First-principles data

formula	symmetry	case	functional	result
AlAs5In5N	Cm, No. 8	-	r²SCAN	E_form -0.3 eV atom⁻¹
orthorhombic GePd	-	(001)-plane biaxial strain: -3.6%, cell clamped out of plane	BEEF-vdW	D(E) averaged from about 0.2 eV below to about 0.2 eV above E_F 0.277 states/eV per atom; E_strain 37.09 meV per atom; average in-plane stress (σ_xx + σ_yy)/2 (tensile > 0) -10.42 GPa